{"formula": "amorphous 1:4:1 indium-gallium-zinc oxide", "case": "O atom (bonded to 2 Ga and 2 Zn at 1.86 to 2.29 Å), defect-free, melt-quenched sample 6", "xc": "DFT-r2SCAN", "remark": "such values missed their lab check; a learned potential made the glass; the sign means little, as η is near 1", "¹⁷O QCC (C_Q) [MHz]": -3.27, "EFG tensor asymmetry": 0.93}
{"formula": "single Fe adatom at a densely packed step edge of Cu(100)", "xc": "transition-state theory on PBEsol with r²SCAN+rVV10's prefactor", "remark": "the same calculation in r2SCAN+rVV10 missed its lab check on barriers", "hopping rate per path for step descent at 25 °C [s⁻¹]": 8.9e-07, "hopping rate per path for step descent at 100 °C [s⁻¹]": 0.0052, "hopping rate per path for step descent at 250 °C [s⁻¹]": 100, "hopping rate per path for step descent at 400 °C [s⁻¹]": 24000}
{"formula": "rutile SnO2", "sg": "P42/mnm", "case": "Ir replacing Sn (Ir_Sn), charge +1, spin 1, about D2h symmetry, nucleus: Sn with 6 O at 2.06 to 2.12 Å, 3.73 Å from the atom with the most spin, mean of 4 alike", "xc": "r²SCAN on HSE06 geometries", "Voronoi spin population of the atom [electrons]": -0.001}
{"formula": "monoclinic InGaZnO4 (indium gallium zinc oxide)", "sg": "P2/m", "case": "vacancy–Zn complex (V_O–Zn_Ga), Ga and Zn ordered in rows, charge 0, spin 1/2, on the O site with 2 Ga and 2 Zn at a mean 1.99 Å, about Cs symmetry, nucleus: O with 2 Ga at 1.87 to 1.95 Å and 2 Zn at 2.05 to 2.21 Å, 2.21 Å from the atom with the most spin, mean of 2 alike", "xc": "DFT-HSE06", "remark": "this charge is never the stable one", "isotropic hyperfine parameter a for ¹⁷O [MHz]": -57.3, "electron–nuclear dipolar coupling constant T for ¹⁷O (A∥ = A_iso + 2T) [MHz]": -5.32, "Voronoi spin population of the atom [electrons]": 0.042, "s-orbital spin population in the atom's PAW sphere [electrons]": 0.006, "p-orbital spin population in the atom's PAW sphere [electrons]": 0.024}